The reaction O-H* + ZnEt2 → O-ZnEt* + C2H6 (first ligand exchange) on α-cristobalite SiO2(101) with 2.4 OSiMe3 and 2.4 OH per nm² (1.63 nm² cell) was studied in HSE06-D3(BJ)//r2SCAN+rVV10 (remark: not checked against measurements), where its adsorption energy before reaction (negative if bound) equals -0.72 eV, its reaction energy (from the separated reactants to the separated products) equals -1.40 eV, its reaction energy (from the separated reactants to the adsorbed products, before desorption) equals -1.64 eV and its desorption energy of the gaseous product equals 0.24 eV.